intermetallic Y₃Al in P6₃/mmc
functional: DFT-PBEsol
resistivity of a square wire of width 8 nm at 300 K: 111.4 μΩ cm